r2SCAN+rVV10 run on Al2 Ga1 Ge1 Pr2 in Pmm2, no. 25 finished: mass per unit volume = 5.74 g cm⁻³, decomposition energy ΔE_d (compound minus competing phases) = 32 meV per atom, N(E_F) = 0.33 per eV per atom
r²SCAN run on Be1 Te1 in F-43m, no. 216 finished: mass per unit volume = 5.01 g cm⁻³, energy of cohesion = 3.50 eV atom⁻¹; vs measured: density 5.1 g/cm³ (zincblende), cohesive energy 661 kJ/mol (heats of formation)
r²SCAN run on Au11 Sr3 in Immm, no. 71 finished: mass per unit volume = 12.93 g cm⁻³, decomposition energy ΔE_d (compound minus competing phases) = 10 meV per atom, energy of cohesion = 3.61 eV atom⁻¹, N(E_F) = 0.23 per eV per atom
r²SCAN run on Ca1 F5 Sb1 in Cc, no. 9 finished: mass per unit volume = 3.67 g cm⁻³, decomposition energy ΔE_d (compound minus competing phases) = 61 meV per atom, energy of cohesion = 4.44 eV atom⁻¹
r²SCAN run on N32 Si15 V1 in R-3, no. 148 finished: mass per unit volume = 4.30 g cm⁻³, decomposition energy ΔE_d (compound minus competing phases) = 415 meV per atom, energy of cohesion = 5.33 eV atom⁻¹
r²SCAN run on Ca7Pt24SbO48 in Cmmm, no spin finished: mass per unit volume = 10.16 g cm⁻³, energy of cohesion = 4.79 eV atom⁻¹, N(E_F) = 0.144 per eV per atom
HSE06 run on Al3 Cr4 Mg4 Pd1 S16 in P2/m, no. 10 finished: mass per unit volume = 3.17 g cm⁻³, decomposition energy ΔE_d (compound minus competing phases) = 37 meV per atom
r²SCAN run on B2 Fe1 Mn1 in Amm2, no. 38 finished: mass per unit volume = 6.62 g cm⁻³, decomposition energy ΔE_d (compound minus competing phases) = -13 meV per atom, energy of cohesion = 5.44 eV atom⁻¹, N(E_F) = 0.35 per eV per atom